{"compound": "orthorhombic Pd₂BiTe", "space_group": "Pbcm", "method": "r2SCAN", "Re εr at 633 nm wavelength": -14, "imaginary dielectric function ε2(633 nm)": 14}
{"compound": "monoclinic Y₃Ru₂Ga₄", "space_group": "C2/m", "method": "r2SCAN", "cell volume per atom [A^3/atom]": 20.0}
{"compound": "rhombohedral NaHfAsSe", "space_group": "R3m", "method": "r2SCAN", "cell volume per atom [A^3/atom]": 23.2}
{"compound": "hexagonal CaNi₂Si", "space_group": "P6₃/mmc", "method": "r2SCAN", "Re εr at 633 nm wavelength": -2.5, "imaginary dielectric function ε2(633 nm)": 9.8}
{"compound": "orthorhombic MnAsO₄", "space_group": "Pnc2", "method": "r2SCAN+U", "hole effective mass along b [m_0]": 5.2, "hole effective mass along [001] [m_0]": 6.5, "m*h,a [m_0]": 7.2}
{"compound": "orthorhombic SrBi₂Ta₂O₉", "space_group": "Cmc2₁", "method": "r2SCAN+rVV10", "magnitude of CQ(Bi) [MHz]": 454, "max. NQR freq. (Bi) [MHz]": 74.8, "electric field gradient Vzz at Ta [×10²¹ V/m²]": 5.51, "Ta-site field-gradient asymmetry parameter": 0.86, "magnitude of CQ(Ta) [MHz]": 422, "max. NQR freq. (Ta) [MHz]": 83.2}
{"compound": "orthorhombic Na₇NbP₄", "space_group": "Pmn2₁", "method": "r2SCAN", "electron effective mass along c [m_0]": 1.0, "electron effective mass along b [m_0]": 1.6, "a-axis electron effective mass [m_0]": 1.6}
{"compound": "tetragonal TiMoZn₂", "space_group": "P4/mmm", "method": "r2SCAN", "magnitude of CQ(Mo) [MHz]": 0.352, "max. NQR freq. (Mo) [MHz]": 0.105, "electric field gradient Vzz at Zn [×10²¹ V/m²]": -5.89, "Zn-site field-gradient asymmetry parameter": 0.36, "magnitude of CQ(Zn) [MHz]": 17.4, "max. NQR freq. (Zn) [MHz]": 5.09}